{"compound": "CF₄ on W(110) with one threefold-hollow O per two surface W atoms in a (2×1) arrangement", "system": "coverage 0.88 per nm², intact", "method": "r2SCAN+rVV10", "closest-contact distance between adsorbate F and surface W atoms not bonded to each other [Å]": 3.43, "largest C-F bond length change upon adsorption [Å]": 0.006}